At the PBEsol level, SrB6 (strontium hexaboride) (Pm-3m) (under uniaxial strain of -0.75% in the [110] direction) shows an elastic strain energy of 0.405 meV per atom and an axial stress under uniaxial loading (tensile positive) of -1.643 GPa. According to r²SCAN+D3(BJ), W3S2Se4 (P3m1) has a volume of 20.2 Å3/atom. According to PBEsol+SOC, PuRu2 (P63/mmc) has a density of electronic states g(E) within roughly 0.4 eV on either side of the Fermi level of 2.051 states/eV per atom, a largest atomic spin magnetic moment of 4.199 μB and a max. abs. orbital moment on a single atom of 2.319 μB. According to MS1, GaAl5P5N (P3m1) has a harmonic mean of the directional hole effective masses of 0.378 m_e. According to rev-vdW-DF2, CdCN2 (cadmium cyanamide) (P21/c) (in the unit cell of HgCN2) (remark: doubtful) has an electron effective mass m* of 0.82 m_e. According to SOGGA11, β-RbCuC2 (remark: doubtful: it relaxed to a cell whose proportions differ from the given one's by over 8%) has a G_VRH of 10.75 GPa, a Young's modulus (Voigt–Reuss–Hill average) of 27.51 GPa, an elastic modulus C11 of 20.88 GPa, an elastic modulus C12 of 5.20 GPa and an elastic modulus C13 of 0.37 GPa. According to PBEsol, BaPtP6 (C2/m) has a G_VRH of 28.06 GPa, a Young's modulus (Voigt–Reuss–Hill average) of 71.14 GPa, a Voigt-Reuss-Hill Poisson ratio ν_VRH of 0.268, a polycrystalline P-wave velocity of 4.238 km/s, a speed of sound (shear waves, polycrystal) of 2.387 km/s and a Debye temperature (elastic) of 282.8 K. At the r²SCAN level, NaLaTi2O6 (sodium lanthanum titanate) (P4/mmm) (under uniaxial strain of -0.8% in the [110] direction) shows a cell length a of 3.855 angstrom, a unit cell dimension c of 7.845 angstrom, a density ρ of 5.038 g/cm3, a mean nearest-neighbour distance of 2.081 angstrom, a d_min(La–first shell) of 2.661 angstrom and a maximum first-shell La–neighbour separation r_max of 2.739 angstrom. According to r²SCAN, CaIrGaSn (Cmc21) has an E_f of -0.65 eV/atom. According to MACE-MPA-0 (machine-learned potential), IrAuCd2In2 (P4/mmm) has a lowest optical-branch frequency at the BZ center (negative for an imaginary mode) of 14.67 cm⁻¹. At the PET-OMat-S (machine-learned potential) level, NbPt2Ni (I4/mmm) shows a bulk modulus of 232 GPa. According to LDA, Sb4S3 (R-3m) (remark: doubtful: it includes the strain energy of another functional's geometry) has an E_f of -0.23 eV/atom.